* cadmium dolomite (MgCdC$_2$O$_6$): r²SCAN E$_{form}$ -1.9 eV per atom
* Pu$_2$Ba$_3$O$_7$ (I4/mmm): r²SCAN E$_{form}$ -3.2 eV per atom
* In$_2$NiSr$_2$ (C2/m): r²SCAN E$_{form}$ -0.4 eV per atom
* Fe$_6$HfGe$_4$Si$_2$ (P6/mmm): r²SCAN E$_{form}$ -0.3 eV per atom
* HfZrC (C2/m): r²SCAN E$_{form}$ -0.7 eV per atom
* Rh$_6$SrGe$_4$ (P$\bar{6}$m2): r²SCAN E$_{form}$ -0.7 eV per atom
* C$_{20}$H$_{22}$N$_2$O$_{10}$ (P$\bar{1}$): r²SCAN+rVV10 E$_{form}$ -0.4 eV per atom
* CoNi2Sb6 (P-31m): r²SCAN E$_{form}$ -0.1 eV per atom
* InMn$_2$NaCl$_6$ (C2/c): r²SCAN+U+rVV10 E$_{form}$ -1.5 eV per atom
* C$_{14}$H$_{10}$ClNO$_2$ (P$\bar{1}$): r²SCAN+rVV10 E$_{form}$ -0.1 eV per atom
* ZrRb$_2$Te$_3$ (P2$_1$/c): r²SCAN+rVV10 E$_{form}$ -1.2 eV per atom
* Ca2Au5Si3 (Cmc21): r²SCAN E$_{form}$ -0.5 eV per atom